Computed values

compound  space group  functional  calculated energy gap [eV]
tetragonal CsLaBi  I4/mmm, #139  LAK  0.00